KEuPSe<sub>4</sub> in No. 11 by r2SCAN+rVV10 -> gap slope with pressure -22.5 meV/GPa, calculated gap slope with log volume 0.47 eV, calculated least direct gap slope with log volume 0.46 eV, log moment slope with log volume 0.01, hydrostatic bulk modulus 20.7 GPa
PrFeGe2O7 in P21/c by r2SCAN+U (remark: 4f levels left out; 4f moments left out) -> gap slope with pressure 3.6 meV/GPa, calculated gap slope with log volume -0.50 eV, calculated least direct gap slope with log volume -0.49 eV, log moment slope with log volume 0.02, hydrostatic bulk modulus 138 GPa
ordered CdTe<sub>0.5</sub>Se<sub>0.5</sub> in No. 122 by r2SCAN+rVV10 -> gap slope with pressure 56.4 meV/GPa, calculated gap slope with log volume -2.71 eV, calculated least direct gap slope with log volume -2.71 eV, hydrostatic bulk modulus 48.1 GPa
PdCr<sub>2</sub>O<sub>6</sub> in No. 58 by r2SCAN+U -> gap slope with pressure -3.5 meV/GPa, calculated gap slope with log volume 0.55 eV, calculated least direct gap slope with log volume 0.14 eV, log moment slope with log volume 0.61, hydrostatic bulk modulus 158 GPa
MnSc6O12 in R-3 by r2SCAN+U -> gap slope with pressure -1.9 meV/GPa, calculated gap slope with log volume 0.35 eV, calculated least direct gap slope with log volume 0.47 eV, log moment slope with log volume 0.39, hydrostatic bulk modulus 188 GPa
Rb6Sn2S7 in P212121 by r2SCAN+rVV10 -> gap slope with pressure 63.4 meV/GPa, calculated gap slope with log volume -1.24 eV, calculated least direct gap slope with log volume -1.24 eV, hydrostatic bulk modulus 19.6 GPa
Rb<sub>2</sub>TiSi<sub>3</sub>O<sub>9</sub> in No. 176 by r²SCAN -> gap slope with pressure 54.0 meV/GPa, calculated gap slope with log volume -4.20 eV, calculated least direct gap slope with log volume -4.20 eV, hydrostatic bulk modulus 77.9 GPa
CaPt<sub>3</sub>O<sub>6</sub> in No. 65 by r²SCAN -> gap slope with pressure 13.9 meV/GPa, calculated gap slope with log volume -2.87 eV, calculated least direct gap slope with log volume -2.87 eV, hydrostatic bulk modulus 206 GPa